{"formula": "CaIr2Ge2", "sg": "I4/mmm", "xc": "PBE", "theoretical band gap [eV]": 0.00}
{"formula": "Bi₂CuO₂Br₃", "sg": "P-42m, #111", "xc": "vdW-DF3-opt2", "theoretical band gap [eV]": 0.22}